formula; symmetry; case; functional; lowest q = 0 optical phonon frequency ν_opt (minus sign if imaginary) [cm⁻¹]
Sb3Se2; R-3m, rhombohedral; (0001) biaxial strain, ε = -1.2%; r²SCAN; 28.62
CaCuLaPt; Amm2, orthorhombic; -; r²SCAN; 82.49